Simulation summary

[r²SCAN + SOC] Hf6PtAl2 (P-62m), r2SCAN structure: product ρλ of resistivity and mean free path (constant mean free path, along a) = 49.6 ×10⁻¹⁶ Ω m², product ρλ of resistivity and mean free path (constant mean free path, along c) = 6.04 ×10⁻¹⁶ Ω m², product ρλ of resistivity and mean free path (constant mean free path, from the conductivity's mean over directions) = 14.6 ×10⁻¹⁶ Ω m²
[HSE06 on r²SCAN+rVV10 geometries] unsupported 8-cation-layer HfO2 (110) slab cleaved from the monoclinic P21/c phase, with 3 × (O replaced by NH) on each face per 38 Å² cell (remark: this method missed its lab check; sensitive to the arrangement of H; the k-mesh can miss a band edge): ionisation energy (from the bulk band edge, mean of both faces) = 5.99 eV